{"formula": "Co2AlGe", "sg": "Fm-3m", "case": "neutral Al-on-Ge antisite, 32-atom cell", "xc": "BEEF-vdW", "electronic DOS in a window of about ±0.4 eV centered on the Fermi energy [states/eV per atom]": 0.447, "electron spin polarization in an energy window around E_F [%]": 28.09, "M_tot per cell [Bohr magnetons]": 8.848, "maximum spin magnetic moment on a single atom [Bohr magnetons]": 0.604}
{"formula": "Pt7Cu", "sg": "No. 225", "xc": "optB88-vdW", "electronic DOS in a window of about ±0.4 eV centered on the Fermi energy [states/eV per atom]": 1.182}
{"formula": "Hf2NbMo3", "sg": "No. 166", "xc": "r2SCAN", "electronic DOS in a window of about ±0.4 eV centered on the Fermi energy [states/eV per atom]": 0.675}
{"formula": "Au5Cu3Sn8", "sg": "No. 164", "case": "Si_Sn (site 4 of 4), 1 out of 24", "xc": "HISS", "electronic DOS in a window of about ±0.4 eV centered on the Fermi energy [states/eV per atom]": 0.287}
{"formula": "V18CuNi2P3", "sg": "P3", "xc": "HSE06", "electronic DOS in a window of about ±0.4 eV centered on the Fermi energy [states/eV per atom]": 0.719}
{"formula": "TiNiAl5", "sg": "No. 160", "xc": "HSE06", "electronic DOS in a window of about ±0.4 eV centered on the Fermi energy [states/eV per atom]": 0.391}
{"formula": "La2PdCu3Zn4", "sg": "No. 115", "xc": "PBEsol", "electronic DOS in a window of about ±0.4 eV centered on the Fermi energy [states/eV per atom]": 0.662}
{"formula": "Mg5Rh6Bi", "sg": "No. 12", "case": "Mg_Rh^0 (8-fold site), supercell size: 36 atoms", "xc": "HISS", "electronic DOS in a window of about ±0.4 eV centered on the Fermi energy [states/eV per atom]": 0.200}
{"formula": "Y2PtSi3", "sg": "No. 191", "case": "As_Si, 1 out of 12", "xc": "HSE06", "electronic DOS in a window of about ±0.4 eV centered on the Fermi energy [states/eV per atom]": 0.260}
{"formula": "body-centered cubic W", "xc": "r2SCAN", "electronic DOS in a window of about ±0.4 eV centered on the Fermi energy [states/eV per atom]": 0.429}
{"formula": "Mg5AgZn2", "sg": "No. 69", "case": "Al_Zn, 1 out of 8", "xc": "BEEF-vdW", "electronic DOS in a window of about ±0.4 eV centered on the Fermi energy [states/eV per atom]": 0.352}
{"formula": "AgAuCuGa2", "sg": "No. 42", "xc": "HSE06", "electronic DOS in a window of about ±0.4 eV centered on the Fermi energy [states/eV per atom]": 0.254}
{"formula": "LaScAl2", "sg": "Fm-3m", "xc": "r²SCAN+SOC", "electronic DOS in a window of about ±0.4 eV centered on the Fermi energy [states/eV per atom]": 0.450}
{"formula": "Cu2SiTe3", "sg": "No. 8", "case": "Si_Te^0 (next to 2 Cu and 2 Si), supercell size: 30 atoms", "xc": "r2SCAN", "electronic DOS in a window of about ±0.4 eV centered on the Fermi energy [states/eV per atom]": 0.276}
{"formula": "NbRhNi4", "sg": "No. 216", "xc": "LAK", "electronic DOS in a window of about ±0.4 eV centered on the Fermi energy [states/eV per atom]": 1.014}
{"formula": "Au7AgIn2Sn2", "sg": "No. 12", "case": "Ga_Sn, 1 out of 4", "xc": "PBEsol", "remark": "doubtful", "electronic DOS in a window of about ±0.4 eV centered on the Fermi energy [states/eV per atom]": 0.360}
{"formula": "Ni3InC", "sg": "No. 166", "xc": "MS1", "electronic DOS in a window of about ±0.4 eV centered on the Fermi energy [states/eV per atom]": 0.468}
{"formula": "Sc6Ge2PS3", "sg": "No. 12", "case": "V_Ge^0, supercell size: 36 atoms", "xc": "HSE06", "electronic DOS in a window of about ±0.4 eV centered on the Fermi energy [states/eV per atom]": 0.242}
{"formula": "V6Fe7", "sg": "No. 166", "xc": "PBEsol", "remark": "doubtful", "electronic DOS in a window of about ±0.4 eV centered on the Fermi energy [states/eV per atom]": 1.348, "electron spin polarization in an energy window around E_F [%]": -3.22, "Hill shear modulus [GPa]": 118.0, "Hill Young's modulus E_H [GPa]": 304.3, "C11 [GPa]": 441.4, "C12 [GPa]": 174.2}
{"formula": "La4Sb3O4", "sg": "C2", "xc": "BLYP", "electronic DOS in a window of about ±0.4 eV centered on the Fermi energy [states/eV per atom]": 0.183}
{"formula": "Ba2Mg6Ge3", "sg": "No. 157", "case": "V_Mg^0 (10-fold site), supercell size: 33 atoms", "xc": "optB88-vdW", "electronic DOS in a window of about ±0.4 eV centered on the Fermi energy [states/eV per atom]": 0.366}
{"formula": "Ba2Au4Ga3Sn", "sg": "No. 115", "case": "V_Au^0 (site 3 of 3), supercell size: 30 atoms", "xc": "SOGGA11", "electronic DOS in a window of about ±0.4 eV centered on the Fermi energy [states/eV per atom]": 0.510}
{"formula": "NbNi14Zn", "sg": "No. 123", "case": "Ru_Ni (site 4 of 5), 1 out of 28", "xc": "optB88-vdW", "electronic DOS in a window of about ±0.4 eV centered on the Fermi energy [states/eV per atom]": 1.419, "electron spin polarization in an energy window around E_F [%]": -33.53, "M_tot per cell [Bohr magnetons]": 9.93, "maximum spin magnetic moment on a single atom [Bohr magnetons]": 0.630}
{"formula": "MnCo2Ge", "sg": "No. 225", "xc": "HSE06", "electronic DOS in a window of about ±0.4 eV centered on the Fermi energy [states/eV per atom]": 0.384, "electron spin polarization in an energy window around E_F [%]": -12.66, "maximum spin magnetic moment on a single atom [Bohr magnetons]": 3.578, "experiment": "ordered moment = 3.61 μB (for Mn, spin moment, neutron scattering)"}